Computed values

* Ga2TeS2 [#109]: derived from HSE06, and from the study of doping limits (r2SCAN+rVV10, against HSE06's band edges) span between the two doping limits 2.52 eV
* BaCo2P2 [I4/mmm], (103) surface: r2SCAN (remark: on (103), next to Ba and P) barrier to splitting gaseous H2 in r2SCAN 0.77 eV, barrier to splitting adsorbed H2 in r2SCAN 0.98 eV, transition-state energy for splitting H2 in r2SCAN 0.77 eV, energy of H2's fragments side by side in r2SCAN 0.74 eV